B2GP-PLYP-D3(BJ)//ωB97X-D3(BJ) run on process e⁻ + GaH(NH3) → GaH⁻ + NH3 (DEA, gas phase) (remark: not checked against measurements) finished: thermochemical threshold at 0 K = 0.33 eV
CCSD(T)//ωB97X-D3(BJ) run on Cl-loss channel forming LuCl⁻ in DEA to gaseous LuCl2 (remark: not checked against measurements) finished: thermochemical threshold at 0 K = 3.95 eV